First-principles data

Task: estimate the HSE06 on r2SCAN geometries result for InP (F-43m) with a substitutional calcium concentration of 1.2×10²¹ cm⁻³ (6.25% of the indium sublattice) (periodic array of neutral dopants, at the undoped r2SCAN+rVV10 lattice, no spin-orbit coupling) (remark: this method missed its lab check).
Answer: theoretical ΔE$_{g}$ on doping (host-like band edges) 0.151 eV

Task: estimate the hybrid DFT (HSE06) result for a V_O–F complex near the m-HfO$_{2}$(001)/a-SiO$_{2}$ interface (0.5 Å into the monoclinic HfO2 from interface 2) (remark: one site in one model; includes a wider rearrangement of the stack; not checked against measurements).
Answer: passivation reaction energy (negative if exothermic) exchanging atoms with F2 molecules (Fermi level at mid-gap of monoclinic HfO2) -5.18 eV and passivation reaction energy (negative if exothermic) from HF, releasing 1/2 H2 (Fermi level at mid-gap of monoclinic HfO2) -2.27 eV

Task: estimate the PBEsol at r2SCAN's lattice result for the (V$_{O}$–Si$_{La}$) defect complex in hexagonal La$_{2}$O$_{3}$ (space group P$\bar{3}$m1) (charge +1, at a 4-fold site of O, C1 but nearly Cs symmetry, local vibrational mode: the 3rd highest of 3, mainly a stretch of O-Si) (remark: its lab check passed, but had no case like this).
Answer: harmonic vibrational frequency 614 cm⁻¹

Task: estimate the ωB97M(2) with measured sublimation enthalpies result for the reaction Ni(iPr-dad)2(g) + 24 N2O(g) → Ni(s) + 12 CO2(g) + 4 HCN(g) + 14 H2(g) + 24 N2(g) (iPr-dad: 1,4-diisopropyl-1,4-diazabutadiene) (remark: the same calculation in ωB97M-V missed its lab check).
Answer: reaction enthalpy at 298 K -63.51 eV